Simulation summary

- gaseous Pb(OtBu)2: PBE0-D3(BJ) dipole moment 2.70 D, HOMO energy -6.94 eV, calculated HOMO-LUMO gap 4.94 eV, zero-point energy 655.5 kJ/mol, standard entropy at 298 K 522 J/(mol K), harmonic wavenumber of the strongest infrared band 983 cm-1
- monoclinic HfO2 (P21/c), C on O's site next to Si on Hf's site, charge +3, spin 1/2, on the O site with 3 Hf at a mean 2.08 Å, about C1 symmetry, nucleus: C with 2 O at 1.33 to 1.38 Å, 1 Si at 1.84 Å and 1 Hf at 2.71 Å, part of the defect and with the most spin: PBEsol on HSE06 geometries isotropic ¹³C hyperfine coupling a 86.1 MHz, axial ¹³C hyperfine coupling b (A∥ = a + 2b) 48.0 MHz, net spin on the atom (in its Voronoi cell) 0.504 electrons
- the gas-phase dissociative electron attachment e⁻ + SH(NEtMe) → S(NEtMe)⁻ + H: r2SCAN-D4//ωB97X-D3(BJ) (remark: not checked against measurements) thermochemical threshold energy at 0 K 1.66 eV
- bond cleavage in Mo(NH)* yielding MoN* and H* on the Mo/N-terminated (001) facet of β-phase Mo2N: rev-vdW-DF2 (remark: this method missed its lab check; the program warned about an electronic state) activation barrier from the adsorbed reactant 0.90 eV
- amorphous indium zinc oxide with an atomic In:Zn ratio of 1:1, O atom (neighbours Zn at 1.91 Å (which has 3 O), In at 2.24 Å (6 O), In at 2.26 Å (5 O), In at 2.43 Å (4 O); 2.39 Å from the defect) at an O vacancy (charge +1; the missing O was bonded to 1 In and 2 Zn; nearest metals Zn at 1.8 Å, In at 2.0 Å, Zn at 2.3 Å, Zn at 3.4 Å and Zn at 3.5 Å): LAK on r2SCAN geometries (remark: a learned potential made the glass; this form is never the stable one in HSE06) net s spin on the atom (in its PAW sphere) 0.006 electrons, net p spin on the atom (in its PAW sphere) 0.062 electrons
- an extra Ga atom in amorphous AlN, charge +1, mean over cells: PBEsol on r2SCAN geometries (remark: not checked against measurements; a learned potential made the glass; charge or spin leaves the guest in some cells; a lower path may be missing) barrier to migrate 10 Å from its lowest site 3.31 eV
- vacancy-compensated Ca-doped Pca2₁ Hf0.5Zr0.5O2, Ca on 3.12% of cation sites and vacancies on 1.56% of O sites, (111) film at -1% biaxial strain, one quasi-random Zr16Hf15CaO63 cell: LDA (remark: not checked against measurements) mean static permittivity (at fixed strain) 22.5, static permittivity normal to the film (at fixed strain) 23.4, mean optical permittivity 5.27, static permittivity along the long axis a (at fixed strain) 19.5, static permittivity along b (at fixed strain) 23.8, static permittivity along the polar axis c (at fixed strain) 24.1
- B2 RuAl (Pm-3m), W on Al's site: RPBE (remark: not checked against measurements) isotropic principal value of the elastic dipole (positive if it expands the crystal) 3.7 eV